Compound & Case & Method & Remark & Gas-phase electronic part of the Gibbs energy barrier at 25 °C [kJ/mol] & Continuum solvation part of the Gibbs energy barrier at 25 °C [kJ/mol] & Zero-point part of the Gibbs energy barrier at 25 °C [kJ/mol] & Thermal enthalpy part of the Gibbs energy barrier at 25 °C [kJ/mol] & Entropic (-TΔS) part of the Gibbs energy barrier at 25 °C [kJ/mol] \\
\hline
Ta–O bond scission in TaO(OH)$_{2}$-OTaO(OH)$_{2}$, a molecular model of Ta$_{2}$O$_{5}$, via acidic hydrolysis with H$_{3}$O⁺ in water & 1 further explicit water, etchant at 1 mol/L, hydrolysis & ωB97M-V/SMD//B3LYP-D4 & this method missed its lab check; rough, as its top isn't a saddle; the metal has fewer neighbors than in many solids, so may react far more easily than its film; the metal may hold too few waters; with so few waters the separated reactants lie too high, so the etchant seems too reactive; ωB97M-V's barriers on metals are below measured ones; forms with a further bridge, which can be much lower, were left out & 131.0 & -83.1 & 5.4 & -3.5 & 8.4 \\
aqueous Si-Ge scission with F⁻ as the etching species (SiH(OH)$_{2}$-GeH$_{3}$ cluster for SiGe) & 3 further explicit waters, etchant at 1 mol/L, associative path & ωB97M-V/SMD//B3LYP-D4 & this method missed its lab check; ωB97M-V's barriers for Ge and SiGe are far above those from measured etch rates & -114.5 & 79.7 & 13.9 & -4.8 & 65.0 \\
the aqueous cleavage of the Si-Si bond of SiH2(OH)-SiH2OH (a cluster model of silicon) by OH⁻ & 3 further explicit waters, etchant at 1 mol/L, associative path & ωB97M-V/SMD//B3LYP-D4 & this method missed its lab check & 44.5 & -5.1 & 0.5 & -2.0 & 4.8 \\
aqueous Mo-O scission with Cl⁻ as the etching species (MoO$_{2}$(OH)-OMoO$_{2}$OH cluster for MoO$_{3}$) & 3 further explicit waters, etchant at 1 mol/L, a path on which the metal first binds the new group & ωB97M-V/SMD//B3LYP-D4 & this method missed its lab check; the metal has fewer neighbors than in many solids, so may react far more easily than its film; the metal may hold too few waters; ωB97M-V's barriers on metals are below measured ones; forms with a further bridge, which can be much lower, were left out & 70.0 & -40.3 & 0.5 & -1.7 & 4.6 \\
reaction Si(OH)$_{3}$-OHf(OH)$_{3}$ + HF (aqueous Si–O cleavage, Hf silicate cluster model) & 3 further explicit waters, etchant at 1 mol/L, associative path & ωB97M-V/SMD//B3LYP-D4 & this method missed its lab check; the metal has fewer neighbors than in many solids, so may react far more easily than its film; the metal may hold too few waters; forms with a further bridge, which can be much lower, were left out & -9.0 & 69.0 & -4.9 & -7.1 & 15.6 \\
aqueous cleavage of the Si-O bond of Si(OH)-O at a bridgehead of the cage Si(OSiH2O)3SiH (a cluster model of SiO2) by F⁻ & 3 further explicit waters, etchant at 1 mol/L, associative path & ωB97M-V/SMD//B3LYP-D4 & this method missed its lab check & -117.3 & 93.6 & 14.4 & -5.7 & 70.9 \\
Si–O bond-breaking reaction between the F⁻ ion and Si(OH)$_{3}$-OH under aqueous conditions & 3 further explicit waters, etchant at 1 mol/L, associative path & ωB97M-V/SMD//B3LYP-D4 & this method missed its lab check & -48.6 & 49.9 & 11.5 & -8.3 & 71.1 \\
aqueous oxidation of the Si-Si bond of SiH(OSiH3)2-SiH3 (a cluster model of silicon's native oxide) by HO2⁻ & 3 further explicit waters, etchant at 1 mol/L, multistep oxidation & ωB97M-V/SMD//B3LYP-D4 & this method missed its lab check & 65.7 & -21.2 & -8.0 & 2.2 & -4.2 \\
Ge–H bond cleavage in the germanium cluster model GeH(GeH$_{3}$)$_{2}$-H by H$_{2}$F$_{3}$⁻ in aqueous solution & 3 further explicit waters, etchant at 1 mol/L, direct path with no adduct & ωB97M-V/SMD//B3LYP-D4 & this method missed its lab check; ωB97M-V's barriers for Ge and SiGe are far above those from measured etch rates & 53.6 & 25.5 & 1.0 & 2.2 & 52.3 \\
aqueous Ge-O scission with HF$_{2}$⁻ as the etching species (GeCl$_{2}$(OH)-OGeH$_{3}$ cluster for GeO$_{2}$) & 3 further explicit waters, etchant at 1 mol/L, associative path & ωB97M-V/SMD//B3LYP-D4 & this method missed its lab check & -94.6 & 60.6 & 10.0 & -0.5 & 57.4 \\
Si–N bond cleavage in Si(NH$_{2}$)(OH)$_{2}$-N(SiH$_{3}$)$_{2}$ (silicon nitride cluster model) via acid hydrolysis with aqueous H$_{3}$O⁺ & 3 further explicit waters, etchant at 1 mol/L, associative path & ωB97M-V/SMD//B3LYP-D4 & this method missed its lab check; ωB97M-V's Si-N barriers are far below those from measured etch rates & 77.0 & -46.0 & -2.2 & -4.9 & 12.2 \\
Si–Ge oxidation by H$_{2}$O$_{2}$(aq) in SiGe modeled as the SiH$_{2}$F-GeH$_{3}$ cluster & 3 further explicit waters, etchant at 1 mol/L, multistep oxidation & ωB97M-V/SMD//B3LYP-D4 & this method missed its lab check; ωB97M-V's barriers for Ge and SiGe are far above those from measured etch rates & 25.2 & 9.3 & -1.1 & -2.9 & 55.2 \\
aqueous reaction of water with the SnO$_{2}$ model cluster Sn(OH)$_{2}$F-OSn(OH)$_{3}$ that breaks the Sn–O bond & 3 further explicit waters, in pure water, hydrolysis & ωB97M-V/SMD//B3LYP-D4 & this method missed its lab check; the metal has fewer neighbors than in many solids, so may react far more easily than its film; the metal may hold too few waters; ωB97M-V's barriers on metals are below measured ones; forms with a further bridge, which can be much lower, were left out & 9.5 & 36.1 & -2.2 & -1.8 & 2.9 \\
Si–N bond cleavage by aqueous H$_{2}$F$_{3}$⁻ in the silicon nitride cluster model Si(NH$_{2}$)$_{2}$(OH)-NHSiH$_{3}$ & 3 further explicit waters, etchant at 1 mol/L, associative path & ωB97M-V/SMD//B3LYP-D4 & this method missed its lab check; probably overstates the barrier, as another protonated group would leave first; ωB97M-V's Si-N barriers are far below those from measured etch rates & 80.4 & -26.5 & -11.3 & -2.0 & 4.9 \\
the aqueous cleavage of the Si-N bond of Si(NH2)3-NHCH3 (a cluster model of SiCN) by H3PO4 & 3 further explicit waters, etchant at 1 mol/L, associative path & ωB97M-V/SMD//B3LYP-D4 & this method missed its lab check; probably overstates the barrier, as another protonated group would leave first; ωB97M-V's Si-N barriers are far below those from measured etch rates & 93.7 & -38.8 & -4.9 & 2.2 & -6.0 \\
the aqueous cleavage of the Ga-As bond of Ga(OH)2(H2O)-AsH2 (a cluster model of GaAs) by water & 6 further explicit waters, in pure water, hydrolysis & ωB97M-V/SMD//B3LYP-D4 & this method missed its lab check; the metal has fewer neighbors than in many solids, so may react far more easily than its film; the metal may hold too few waters; ωB97M-V's barriers on metals are below measured ones & 116.9 & -25.3 & -14.9 & -0.7 & 2.5 \\